DFT results

| Crystal | Space group | System | Method | Remark | First (lowest) phonon-scattering resonance frequency, from phase shifts, whether sharp or broad [THz] |
|---|---|---|---|---|---|
| Ga1 In1 O4 Zn1 | R3m, #160 | La on the Ga site, ordered model, neutral | r²SCAN + T-matrix | not checked against measurements; the real, disordered material conducts heat much less well | 1.9 |